First-principles data

A neutral V_C center (site 1 of 4) in GeSi₄C₄Sn (space group P3m1, #156) (30-atom supercell) was studied in DFT (LDA), where its average DOS within approximately ±0.4 eV of the Fermi level equals 0.152 states/eV per atom. SnSi₃ (space group Cm, #8) was studied in DFT-PBEsol, where its unit cell dimension a equals 6.986 Å, its unit cell dimension b equals 4.033 Å, its unit cell dimension c equals 7.018 Å, its crystallographic density D_x equals 3.614 g cm⁻³, its average nearest-neighbour interatomic distance equals 2.410 Å and its avg. distance from Sn to its 4 NNs equals 2.543 Å. A slab cut parallel to the (112̄0) plane of CdHgTe₂ (~9 Å thick ({110} of the parent cubic lattice)) was studied in BLYP, where its electron affinity equals 3.82 eV. Within DFT-PBE, In₄As₃P (space group P4̄3m, #215) is found to have an energy of mixing ΔE_mix (reference states: InAs and InP, both in space group F4̄3m) of 4.910 meV atom⁻¹. A neutral Al_Li center in LiAl (space group I4₁/amd, #141) (32-atom simulation cell, -0.75% equibiaxial strain parallel to (001)) was studied in DFT-PBEsol, where its average DOS within approximately ±0.4 eV of the Fermi level equals 0.223 states/eV per atom. Within DFT-PBE, a (101)-oriented surface of Sr₂Cu₆P₅ (space group I4/mmm, #139) (8.1 Å thick layer) is found to have an average nearest-neighbour interatomic distance of 2.438 Å, a distance between the top and bottom atomic planes of the slab of 7.751 Å and a smallest interatomic separation of 2.290 Å. A (010)-oriented surface of HfWO₄ (space group Cmmm, #65) (10.5 Å thick layer) was studied in DFT-PBE, where its average nearest-neighbour interatomic distance equals 1.999 Å, its distance between the top and bottom atomic planes of the slab equals 9.503 Å and its smallest interatomic separation equals 1.903 Å. Within PBEsol+D3, a (001)-oriented surface of CdSe₂O₅ (space group C2/c, #15) (13.1 Å thick layer) (remark: doubtful: it includes the strain energy of another functional's geometry) is found to have a surface formation energy of 0.43 J/m^2. A neutral V_Se center (site 1 of 4) in In₃GaSe₄ (space group Cm, #8) (in-plane strain: +1% biaxial, plane: (101̄0), cell size: 32 atoms, μ_i = μ_i(pure element)) was studied in DFT (LDA) (remark: doubtful: it includes the strain energy of another functional's geometry), where its energy of formation equals 2.70 eV. Within r²SCAN+rVV10, Cu₂CdSnTe₂S₂ (space group Fmm2, #42) is found to have a cell volume per atom of 25.1 Å^3/atom. Within DFT (LDA), a nanosheet of Sb₂Te₃ (space group R3̄m, #166) (layer number N = 1) is found to have an ionisation energy of 4.97 eV. Within WC, a (110)-oriented surface of TiNbC₂ (space group P4/mmm, #123) (8.8 Å thick layer) is found to have a WF of 3.94 eV. A slab cut parallel to the (110) plane of CsCl (approximately 14 Å thick) was studied in DFT-PBE, where its electron affinity equals 1.00 eV. A neutral V_Ge center (site 4 of 4) in Ge₂SiN₄ (space group Pm, #6) (pure-element reservoirs, 28-atom supercell) was studied in r²SCAN+D3(BJ) (remark: doubtful: it includes the strain energy of another functional's geometry), where its energy of formation equals 9.28 eV. Within DFT-HSE06, CdHgS₂ (space group R3m, #160) is found to have a calculated width of the largest electronic gap close to E_F of 1.217 eV and a calculated energy gap between occupied and unoccupied states of 1.217 eV. SnGeSi2O8 (space group P1) was studied in rigid-ion Morse (force field), where its incompressibility equals 50 GPa. Within PET-OMat-S (machine-learned potential), a (010)-oriented surface of Hf₂W₂N₅ (space group C2/m, #12) (8.5 Å thick layer) is found to have a surface formation energy of 1.07 J/m^2. A Bi_Ge center (site 2 of 3) in Ge₃Si₁₁ (space group Cm, #8) (site fraction 1/6) was studied in DFT-r2SCAN, where its unit cell dimension a equals 27.90 Å, its unit cell dimension b equals 3.901 Å, its unit cell dimension c equals 5.533 Å, its avg. dopant–NN distance (4 neighbors) equals 2.673 Å and its lattice volume change on a per-atom basis equals 2.121 %. Within HSEsol, a (112̄0)-oriented surface of Hg₂SeTe (space group R3m, #160) (11.2 Å thick layer) is found to have an ionisation energy of 5.54 eV. A neutral V_In center in In₂AlGaO₆ (space group P6̄m2, #187) (pure-element reservoirs, 30-atom supercell) was studied in MACE-MPA-0 (machine-learned potential), where its energy of formation equals 7.70 eV. Within DFT-r2SCAN, YSe (space group Immm, #71) is found to have an average DOS within approximately ±0.4 eV of the Fermi level of 0.453 states/eV per atom. CdMgZn₂Se₄ (space group P4̄2m, #111) was studied in PET-OMat-S (machine-learned potential), where its formation energy equals -0.81 eV/atom. Within DFT (LDA), a (001) film of ZnF2 (about 8 Å thick, with Hg for the outermost Zn) is found to have an ionisation energy of 7.15 eV. A (110)-oriented surface of rock-salt InP (space group Fm3̄m, #225) (7.7 Å thick layer) was studied in PET-OMat-S (machine-learned potential), where its surface formation energy equals 0.51 J/m^2. In experiments on InP (F-43m), the surface energy is 0.86 J/m² ((110) face, fracture surface energy). Within HSE06@PBE, a (010)-oriented surface of demicheleite-(I) (BiSI) (space group Pnma, #62) (4.2 Å thick layer) is found to have an ionisation energy of 6.87 eV. In the lab, BiSI (Pnma) shows an ionisation energy of 6.1 eV (approximate, BiOI contamination on sample surface). Within DFT-PBE, TiWO₅ (space group Pmn2₁, #31) is found to have a unit cell dimension a of 3.798 Å, a unit cell dimension b of 3.925 Å, a unit cell dimension c of 12.64 Å, a crystallographic density D_x of 5.492 g cm⁻³, an average nearest-neighbour interatomic distance of 1.806 Å and a smallest interatomic separation of 1.688 Å. Within MACE-MPA-0+D3(BJ) (machine-learned potential), Sr2ZrTiO6 (space group I4/m) is found to have a cell volume per atom of 13.1 Å^3/atom. A (101)-oriented surface of Fe₂B (space group I4/mcm, #140) (6.4 Å thick layer) was studied in DFT-PBEsol, where its surface formation energy equals 3.15 J/m^2. Within HSE06@PBE, a nanosheet of BN (space group P6̄m2, #187) (number of layers: 2) (remark: doubtful) is found to have an ionisation energy of 6.68 eV. Within DFT-PBEsol, a (111)-oriented surface of Cs₂GeI₆ (space group Fm3̄m, #225) (19.6 Å thick layer) is found to have an average nearest-neighbour interatomic distance of 3.028 Å, a distance between the top and bottom atomic planes of the slab of 16.27 Å and a smallest interatomic separation of 2.755 Å. Within PET-MAD-S 1.6+D3(BJ) (machine-learned potential), a nanosheet of BiI₃ (space group P3̄1m, #162) (layer number N = 1) is found to have a formation energy of -0.72 eV/atom. A nanosheet of AgSb₂AlSe₅ (space group P3m1, #156) (number of layers: 2) was studied in DFT (LDA), where its calculated band gap equals 0.00 eV.